DFT results

According to r2SCAN+U, Ti2TcO6 (P-421m) has a shear modulus of 109 GPa and a Young's modulus of 284 GPa.

According to r²SCAN, tetragonal SrCu2O3 (I41/amd) has a shear modulus of 27 GPa and a Young's modulus of 74 GPa.

According to r²SCAN, orthorhombic Zn2GaMoN4 (Pmn21) has a shear modulus of 69 GPa and a Young's modulus of 182 GPa.

At the r²SCAN level, hexagonal YNiSi (P-6m2) shows a shear modulus of 43 GPa and a Young's modulus of 114 GPa.